DFT results

With DFT-HSE06, we obtain for a samarium atom occupying a cadmium lattice site (Sm(Cd)) in ordered CdTe0.5Se0.5 in I-42d (remark: 4f levels left out) a transition level above valence band (+1/0) of 1.45 eV and a transition level below conduction band (+1/0) of 0.01 eV. Calculations on C on N's site next to Cd on Ga's site in wurtzite GaN in P63mc with DFT-HSE06 (remark: C_N–Cd_Ga(+4) may not be converged) yield a transition level above valence band (+4/+2) of 0.84 eV and a transition level below conduction band (+4/+2) of 2.36 eV. Calculations on Li on Zn's site in Zn3O(SO4)2 in P21/m (site 2e at 0.37 0.25 0.26) with r²SCAN with HSE06 band edges (remark: further charges may be stable) yield a transition level above valence band (0/-1) of 1.32 eV and a transition level below conduction band (0/-1) of 4.30 eV. With PBE0, we obtain for the tin–nitrogen complex (Sn(In)–N(O)) in InGaZnO4 (IGZO) in P2/m (an ordered alloy) a transition level above valence band (+1/0) of 1.32 eV. With DD-RSH-CAM, we obtain for calcium on the magnesium site (Ca(Mg)) in CaMgSi2O6 (calcium magnesium metasilicate) in C2/c a transition level above valence band (+1/0) of 2.20 eV and a transition level below conduction band (+1/0) of 6.85 eV. Calculations on a chlorine atom occupying an oxygen lattice site (Cl(O)) in zinc blende ZnO with DFT-HSE06 (remark: further charges may be stable) yield a transition level above valence band (+1/0) of 2.37 eV and a transition level below conduction band (+1/0) of 0.03 eV. With DFT-HSE06, we obtain for an oxygen-site vacancy (V(O)) in Y4Ti3GeO14 in R-3m (site 18h at 0.13 0.87 0.44) (remark: further charges may be stable) a transition level above valence band (+2/0) of 3.60 eV and a transition level below conduction band (+2/0) of 0.89 eV. Calculations on a molybdenum atom occupying a tungsten lattice site (Mo(W)) in gamma-tungsten(VI) oxide (site 4e at 0.47 0.53 0.72) with DFT-HSE06 (remark: further charges may be stable) yield a transition level above valence band (+2/0) of 0.73 eV and a transition level below conduction band (+2/0) of 2.18 eV. Calculations on an oxygen atom occupying a nitrogen lattice site (O(N)) in Y(CN2)F in P21/m (site 2e at 0.56 0.25 0.78) with r²SCAN with HSE06 band edges yield a transition level above valence band (+1/-1) of 3.29 eV and a transition level below conduction band (+1/-1) of 1.27 eV. With r²SCAN+rVV10 with HSE06 band edges, we obtain for N on Se's site in BiSb3Se6 in P21/m (site 2e at 0.61 0.25 0.44) a transition level above valence band (0/-1) of 0.00 eV and a transition level below conduction band (0/-1) of 0.83 eV. Calculations on a tellurium-site vacancy (V(Te)) in Sc2Te3 (scandium(III) telluride) in Fddd (site 32h at 0.12 0.37 0.54) with DD-RSH-CAM (remark: further charges may be stable) yield a transition level above valence band (+2/+1) of 0.64 eV, a transition level below conduction band (+2/+1) of 0.04 eV, a transition level above valence band (+1/0) of 0.68 eV and a transition level below conduction band (+1/0) of 0.00 eV. Calculations on Mo on Hf's site in 1T-HfS2 in P-3m1 with DD-RSH-CAM yield a transition level above valence band (+1/0) of 0.30 eV and a transition level below conduction band (+1/0) of 1.81 eV. With DFT-r2SCAN, we obtain for the vacancy–nitrogen complex (V(Mo)–N(S)) in molybdenite (molybdenum disulphide) in P63/mmc (remark: N_S–v_Mo(-1) can rearrange into a lower defect; N_S–v_Mo can rearrange into a lower defect) a transition level above valence band (0/-1) of -0.02 eV. Calculations on an indium-site vacancy (V(In)) in AgIn2AsS2 in I-4m2 with r²SCAN+rVV10 with HSE06 band edges (remark: further charges may be stable) yield a transition level above valence band (+1/-1) of 0.58 eV and a transition level below conduction band (+1/-1) of 0.21 eV. Calculations on Mg vacancy in MgSO4 in Cmcm with r²SCAN with HSE06 band edges (remark: further charges may be stable) yield a transition level above valence band (-1/-2) of 2.80 eV and a transition level below conduction band (-1/-2) of 4.99 eV. With r²SCAN with HSE06 band edges, we obtain for selenium on the mercury site (Se(Hg)) in HgRh2Se4 in Fd-3m (remark: further charges may be stable) a transition level above valence band (+2/0) of 0.11 eV and a transition level below conduction band (+2/0) of 0.84 eV. With DFT-HSE06, we obtain for O on F's site in RbZnBe3F9 in P-6c2 (site 6k at 0.42 0.28 0.25) a transition level above valence band (+1/0) of 0.98 eV, a transition level below conduction band (+1/0) of 7.82 eV, a transition level above valence band (0/-1) of 4.44 eV and a transition level below conduction band (0/-1) of 4.36 eV. With DFT-HSE06, we obtain for Cu on Al's site in CuHg2AlS4 in I-4 a transition level above valence band (0/-1) of 0.45 eV, a transition level below conduction band (0/-1) of 0.89 eV, a transition level above valence band (-1/-2) of 0.99 eV and a transition level below conduction band (-1/-2) of 0.35 eV. Calculations on tellurium on the gallium site (Te(Ga)) in Ga2Te3 (digallium tritelluride) in Cc (site 4a at 0.03 0.25 0.5) with DD-RSH-CAM yield a transition level above valence band (+3/+2) of 0.08 eV, a transition level below conduction band (+3/+2) of 1.41 eV, a transition level above valence band (+2/+1) of 0.20 eV, a transition level below conduction band (+2/+1) of 1.29 eV, a transition level above valence band (+1/0) of 0.36 eV and a transition level below conduction band (+1/0) of 1.13 eV. With DFT-r2SCAN, we obtain for the yttrium–gallium complex (Y(Zr)–Ga(Hf)) in ordered Hf0.5Zr0.5O2 in Pc (an ordered alloy) (remark: Ga_Hf–Y_Zr(-4) can rearrange into a lower defect; some electrons of Ga_Hf–Y_Zr(-4) may be the host's own; the host may rearrange around Ga_Hf–Y_Zr(-4)) a transition level above valence band (-2/-4) of 4.67 eV. With DFT-HSE06, we obtain for a vanadium atom occupying a titanium lattice site in RbTi2Br9 in P2/c a transition level above valence band (+1/0) of 0.06 eV, a transition level below conduction band (+1/0) of 2.63 eV, a transition level above valence band (0/-1) of 1.44 eV and a transition level below conduction band (0/-1) of 1.25 eV. With r²SCAN with HSE06 band edges, we obtain for V vacancy in ScVO4 in Cmcm (remark: further charges may be stable) a transition level above valence band (0/-1) of 2.56 eV, a transition level below conduction band (0/-1) of 2.06 eV, a transition level above valence band (-1/-2) of 2.81 eV, a transition level below conduction band (-1/-2) of 1.82 eV, a transition level above valence band (-2/-3) of 3.89 eV and a transition level below conduction band (-2/-3) of 0.74 eV. With DFT-HSE06, we obtain for a dysprosium-site vacancy (V(Dy)) in DyPS4 in I41/acd (site 8a at 0 0.25 0.38) (remark: 4f levels left out) a transition level above valence band (+2/+1) of 0.07 eV, a transition level below conduction band (+2/+1) of 3.14 eV, a transition level above valence band (+1/-1) of 1.19 eV, a transition level below conduction band (+1/-1) of 2.02 eV, a transition level above valence band (-1/-3) of 1.56 eV and a transition level below conduction band (-1/-3) of 1.64 eV. Calculations on the vacancy–fluorine complex (V(O)–F(O)) in C-type yttria with DFT-HSE06 (remark: F_O–v_O(-1) has rearranged away from the named sites) yield a transition level above valence band (0/-1) of 5.17 eV, a transition level below conduction band (0/-1) of 0.49 eV, a transition level above valence band (-1/-2) of 5.48 eV and a transition level below conduction band (-1/-2) of 0.18 eV. With DD-RSH-CAM, we obtain for the hydrogen interstitial (H(i)) in wolframite-type gallium tantalate in P2/c (remark: further charges may be stable) a transition level above valence band (+1/0) of 5.55 eV, a transition level below conduction band (+1/0) of 0.81 eV, a transition level above valence band (0/-1) of 5.95 eV and a transition level below conduction band (0/-1) of 0.40 eV. Calculations on Sm on Ag's site in AgCuS in Pnma with r²SCAN with HSE06 band edges (remark: further charges may be stable; 4f levels left out) yield a transition level above valence band (+2/+1) of 0.70 eV, a transition level below conduction band (+2/+1) of 0.52 eV, a transition level above valence band (+1/0) of 0.97 eV and a transition level below conduction band (+1/0) of 0.25 eV. With r²SCAN with HSE06 band edges, we obtain for a magnesium atom occupying an erbium lattice site (Mg(Er)) in NaErO2 in C2/c (site 4e at 0 0.31 0.25) (remark: further charges may be stable; 4f levels left out) a transition level above valence band (0/-1) of 1.18 eV and a transition level below conduction band (0/-1) of 4.69 eV. With r²SCAN with HSE06 band edges, we obtain for a bromine atom occupying an oxygen lattice site (Br(O)) in monoclinic hafnia (site 4e at 0.43 0.17 0.66) a transition level above valence band (+1/0) of 4.96 eV and a transition level below conduction band (+1/0) of 0.73 eV. With DFT-HSE06, we obtain for interstitial beryllium (Be(i)) in Cd2BeO3 in Cmc21 (remark: further charges may be stable) a transition level above valence band (+2/+1) of 2.03 eV, a transition level below conduction band (+2/+1) of 0.12 eV, a transition level above valence band (+1/0) of 2.12 eV and a transition level below conduction band (+1/0) of 0.03 eV. Calculations on an oxygen atom occupying a nitrogen lattice site (O(N)) in ScWN3 in P21/m (site 2e at 0.21 0.25 0.61) with DFT-HSE06 yield a transition level above valence band (+1/0) of 2.13 eV and a transition level below conduction band (+1/0) of 0.45 eV. Calculations on a sulfur-site vacancy (V(S)) in ordered CdTe0.75S0.25 in Pmm2 with r²SCAN+rVV10 with HSE06 band edges yield a transition level above valence band (+2/0) of 0.60 eV and a transition level below conduction band (+2/0) of 0.75 eV. Calculations on a lithium atom occupying a strontium lattice site (Li(Sr)) in CaFe2O4-type strontium scandate with DFT-HSE06 yield a transition level above valence band (+1/-1) of 0.71 eV and a transition level below conduction band (+1/-1) of 4.44 eV.